DFT results

- a Si dangling bond (backed by three N) near the interface of Si3N4 on GaN(1-100), 5.0 Å into the amorphous Si3N4 from interface 2, Fermi level at the VBM of GaN, against H2 molecules: DFT-HSE06 (remark: one site in one model; not checked against measurements) E_form(q = +1) with respect to the H-passivated site -2.10 eV, E_form(q = 0) with respect to the H-passivated site 1.49 eV, E_form(q = -1) with respect to the H-passivated site 4.90 eV
- AlH2F adsorbed on Al/Ru-terminated RuAl(110): detailed balance with unit sticking on rev-vdW-DF2 (remark: this method missed its lab check on binding energies) log10 k_des (s⁻¹) at 200 °C -23.3, log10 k_des (s⁻¹) at 300 °C -16.4, log10 k_des (s⁻¹) at 400 °C -11.7
- hydroxylated (001) surface of anatase TiO2 with 4.7 terminal OH groups per nm², N atom (in C8H25N4Ti; bonded to 2 C and Ti; accepting an H bond from O; one of 3 alike) of reacted Ti(NMe2)4 (turned into C8H25N4Ti (with H from the slab, on O)), adsorption density 0.78 nm⁻²: PBEsol ΔSCF on r2SCAN+rVV10 geometries (remark: its lab check passed, but had no case like this; the real surface's full reconstruction is left out; other products may be lower) N 1s binding energy (referenced to the vacuum level of the adsorbate-free surface, calibrated to one measured line) 403.64 eV
- pristine GaN (10-10) facet, Si atom (in H2ISi; bonded to 2 H and I, and to N of the surface) of reacted SiH2I2 (split into H2ISi (on Ga and N) and I (on Ga)), adsorption density 1.01 nm⁻²: HSE06 ΔSCF on r2SCAN+rVV10 geometries (remark: not checked against measurements; other products may be lower) Si 2p3/2 binding energy minus that of Si coordinated by 2 H and 2 I in gas-phase SiH2I2 -1.55 eV
- gas-phase reaction Si(OCH3)3(CH2CH2CH3) + cyclo[NHSiH2NHSiH2] → Si(OCH3)2(CH2CH2CH3)(NHSiH2NHSiH2OCH3), second reactant: a molecular model of a silazane ring of two Si; surface modeled: silicon nitride: transition-state theory with Eckart tunneling on r2SCAN-D4//ωB97X-D3(BJ) (remark: not checked against measurements; a structure keeps a stray imaginary mode; a lower saddle may exist) log10 of the high-pressure-limit rate constant (cm³ molecule⁻¹ s⁻¹) at 100 °C -20.7, log10 of the high-pressure-limit rate constant (cm³ molecule⁻¹ s⁻¹) at 200 °C -20.0, log10 of the high-pressure-limit rate constant (cm³ molecule⁻¹ s⁻¹) at 300 °C -19.5, log10 of the high-pressure-limit rate constant (cm³ molecule⁻¹ s⁻¹) at 400 °C -19.1
- cubic Y2O3 (space group Ia-3, no. 206), tin-for-yttrium substitution (Sn_Y), Y site type: 6 × O at mean 2.28 Å, spin polarization 1 μB at q = -2 and 0 μB at q = -3: HISS (remark: one charge is never the lowest (negative U); the host also self-traps holes; such values missed their lab check) spectral width of the emission at T = 0 K (h⁺ capture, initial q = -3) 0.49 eV
- a-InGaZnO (In:Ga:Zn = 3:2:1), O atom (neighbours Zn at 1.97 Å (which has 4 O), Ga at 2.03 Å (5 O), In at 2.06 Å (4 O), In at 2.30 Å (6 O); 2.88 Å from the defect) at an O vacancy with one H 2.3 Å away (charge -1; as H on metal; the missing O was bonded to 2 In and 2 Ga; the metals nearest to the vacant site are In at 1.8 Å, Ga at 2.2 Å, In at 2.4 Å, Ga at 2.4 Å and In at 2.8 Å): r2SCAN ΔSCF (remark: not checked against measurements; a learned potential made the glass; metals trap two of the electrons, and in HSE06 such forms are almost never as stable as charge +1; without the cell's charged background, about 0.2 eV higher per unit of positive charge) O 1s XPS binding energy shift vs. the mean over O atoms in the defect-free film 0.74 eV
- a-InGaZnO4 at a low density of 4.75 g/cm³, O atom (neighbours Zn at 1.92 Å (which has 4 O), In at 2.04 Å (4 O), In at 2.11 Å (5 O); 3.0 Å from the defect) at an O vacancy (charge 0; the missing O was bonded to 2 In and 1 Ga; nearest metals Ga at 1.6 Å, In at 1.8 Å, In at 2.4 Å, Ga at 3.4 Å and In at 3.6 Å), broadening = 1 eV, energy calibrated to expt. ZnO peak: r2SCAN with half a core hole (remark: not checked against measurements; a learned potential made the glass) O K-edge XANES peak height (absolute cross section, peak 1 of 4) 0.97 Mb, cross section at the 2nd of 4 maxima in the O K-edge NEXAFS 0.99 Mb, O K-edge absorption cross section at the 3rd of 4 peaks 0.92 Mb, maximum cross-section of the 4th of 4 peaks in the O K-edge absorption spectrum 0.46 Mb
- interstitial H near the interface of amorphous HfO2 on monolayer MoS2, 0.5 Å into the amorphous HfO2 from interface 2, bonded to 1 O at charge +1, bonded to 1 S at charge -1, Fermi level at the VBM of monolayer MoS2, against H2 molecules: HSE06+D3(BJ) (remark: one site in one model; not checked against measurements) formation energy, charge state +1 -2.83 eV, formation energy, charge state -1 3.15 eV
- α-cristobalite SiO2(101) with 4.9 single silanols per nm², reaction O-Zr(NEtMe)3* + NH2 → O-Zr(NEtMe)2(NMeCHMe)* + NH3 (hydrogen abstraction by a radical; following O-H* + Zr(NEtMe)4 → O-Zr(NEtMe)3* + HNEtMe; the grafted Zr is bonded to one O and one OH of the surface), 1.63 nm² cell: rev-vdW-DF2//r2SCAN+rVV10 (remark: not checked against measurements; depends by tenths of an eV on whether the radical is hydrogen-bonded; depends on whether the radical takes a hydrogen bond; the saddle may be that of another motion) energy barrier relative to the adsorbed reactants -0.01 eV, TS energy relative to isolated reactants -0.30 eV, backward activation energy from the adsorbed product complex 0.80 eV, effective barrier with desorption included (largest climb from any state to a later one along the reaction path) 0.20 eV
- dimerized Si(100) (2×1) fully covered by NH2/H pairs, one per dimer, with the NH2 groups in line along one side of the row, C atom (bonded to 3 H and Al; one of 2 alike) of intact adsorbed AlMe2(OiPr), adsorption density 0.85 nm⁻²: PBEsol ΔSCF on r2SCAN+rVV10 geometries (remark: its lab check passed, but had no case like this) C 1s binding energy (referenced to the vacuum level of the adsorbate-free surface, calibrated to one measured line) 287.43 eV
- amorphous In-Ga oxide (In:Ga = 3:1), O atom (bonded to 3 In and 1 Ga; 3.83 Å from the defect) at interstitial H (charge +1; as a hydroxyl; nearest metals In at 2.7 Å, In at 2.7 Å, In at 2.8 Å, In at 2.9 Å and In at 3.0 Å): DFT-r2SCAN (remark: such values missed their lab check; a learned potential made the glass; includes a lasting rearrangement of the glass; the sign means little, as η is near 1) C_Q (e²qQ/h) of ¹⁷O -2.79 MHz, electric field gradient asymmetry parameter 0.99
- rhombohedral LaAlO3 (space group R-3c), Sc on Al's site, in its lowest form at each charge: DD-r2SCAN (remark: rough, as the host's stress is far from linear; not checked against measurements) pressure coefficient of the (+1/0) charge transition level with respect to the valence band edge -5 meV/GPa, pressure coefficient of the (+1/0) transition level relative to the conduction band, as depth below the CBM -3 meV/GPa
- amorphous Ga-Zn-O with Ga:Zn = 2:1, Zn atom (with a share of the trapped electrons; neighbours O at 1.96 and 2.08 Å; nearest metal Zn at 2.31 Å; 3.88 Å from the defect) at interstitial H (charge -1; as a hydroxyl; nearest metals Ga at 2.5 Å, Zn at 2.5 Å, Zn at 2.5 Å, Zn at 2.6 Å and Ga at 2.7 Å): LAK ΔSCF on r2SCAN geometries (remark: not checked against measurements; a learned potential made the glass; metals trap two of the electrons; includes a lasting rearrangement of the glass; without the cell's charged background, about 0.2 eV higher per unit of positive charge) Zn 2p XPS binding energy shift vs. the mean over Zn atoms in the defect-free film -0.23 eV
- SiH2Cl2* → SiH2Cl* + Cl* on CoSi2(111), Si-terminated, 1.8 PF3 nm⁻² precoverage, in-plane cell area 1.12 nm²: r2SCAN+rVV10//rev-vdW-DF2 (remark: the same calculation in rev-vdW-DF2 missed its lab check on clean surfaces' barriers) E_TS − E_IS, with the adsorbed reactant as initial state 0.75 eV, E_a,rev (from separately adsorbed products) 1.49 eV, TS energy vs. gas-phase reactant 0.32 eV
- surface of amorphous HfO2, initially clean, with HBr adsorbed at an areal density of 5.0 nm⁻², reaction HBr(g) → HBr(surface, split or whole), surface area of 1.20 nm² per cell: r2SCAN+rVV10 (remark: not checked against measurements; a rebuilt layer, which a real surface needn't reach; one patch of a glass that a learned potential made) integral reaction energy at this coverage, averaged from zero coverage -1.75 eV, coverage-averaged reaction energy, 2.5 nm⁻² → this coverage -1.33 eV
- interstitial O near the interface of SiO2 on Si0.75Ge0.25(110) strained to Si, 9.2 Å into the Si0.75Ge0.25 from interface 2, bonded to 2 Si at charge 0: DFT-r2SCAN (remark: one site in one model; shallow levels aren't counted) q (E_VBM ≤ E_F ≤ E_CBM, Si0.75Ge0.25) 0.00 e
- the reaction Al(CH3)I2* → AlI2* + CH3* on Al-terminated D023-ZrAl3(110): harmonic transition-state theory on RPBE//rev-vdW-DF2 log10 k_fwd (s⁻¹) at 200 °C 12.0, log10 k_fwd (s⁻¹) at 300 °C 12.1, log10 k_fwd (s⁻¹) at 400 °C 12.2, log10 k_b (s⁻¹ per site, unit coverages) at 300 °C 10.0, log10 of the reactive sticking coefficient at 300 °C 0.0
- α-Al2O3 (space group R-3c, no. 167), zinc–germanium defect pair (Zn_Al–Ge_Al), ground-state configuration in each charge state: DFT-r2SCAN (remark: not checked against measurements) relaxation volume in charge state 0 6.2 Å^3, dE_f/dε for biaxial strain in the (001) plane, tension positive, q = 0 -177 meV/%, formation energy change per unit tensile strain under [100] uniaxial stress, defect charge 0 -62 meV/%
- the reaction SiHCl3* → SiCl3* + H* on Si-terminated Mo3Si(110) precovered with 3.7 PF3 per nm², 1.35 nm² cell: RPBE//rev-vdW-DF2 (remark: the reactant is unbound in this method, so this means little) E_TS − E_IS, with the adsorbed reactant as initial state 0.85 eV
- dissociation of adsorbed Si3H8 into SiH3SiH2SiH2* and H* on Ni-terminated δ-Ni2Si(100) (lattice parameters b < a < c) bearing 5.7 Cl atoms per nm², in-plane cell area 1.05 nm²: rev-vdW-DF2 (remark: this method missed its lab check on clean surfaces' barriers; an adsorbate has partly split) E_a,rev (from separately adsorbed products) 0.66 eV
- ordered Hf0.5Zr0.5O2 (space group Pc, no. 7), magnesium–carbon defect pair (Mg_Hf–C_O), polar orthorhombic phase, Hf and Zr in alternate (001) planes, charge +1, spin 1/2, on the O site with 2 Hf and 1 Zr at a mean 2.11 Å, about C1 symmetry, nucleus: Zr with 7 O at 2.10 to 2.30 Å, 2.98 Å from the atom with the most spin: DD-PBE0 on HSE06 geometries (remark: this charge is never the stable one) quadrupole interaction constant eQV_zz/h for zirconium-91 24.9 MHz, N↑ − N↓ in the atom's Voronoi cell 0.013 electrons
- breaking of the Al-O bond by HCl(aq) in aluminum silicate modeled as the cluster Al(OH)2(H2O)-OSi(OH)3, microsolvated by 3 additional H2O, c(preassociated etchant) = 1 mol/L, entering ligand first adds to the metal center: ωB97M-V/C-PCM//B3LYP-D4 (remark: this method missed its lab check; the metal has fewer neighbors than in many solids, so may react far more easily than its film; the metal may hold too few waters; ωB97M-V's barriers on metals are below measured ones; forms with a further bridge, which can be much lower, were left out) overall free-energy barrier ΔG‡ (25 °C, largest climb from the reactants or any earlier minimum) 57.1 kJ/mol, log10 of the pseudo-first-order Eyring rate constant per bond in s⁻¹ at 25 °C and 1 mol/L preassociated etchant 2.8
- OH adsorbed on the Mo(321) surface precovered with 7.2 × 10^14 Br atoms/cm², in-plane cell area 1.11 nm²: optB88-vdW//rev-vdW-DF2 (remark: the same calculation in rev-vdW-DF2 missed its lab check on clean surfaces) energy of formation from H2O(g) and H2(g) -1.26 eV, change in adsorption energy relative to the clean surface (positive = weaker binding) 0.60 eV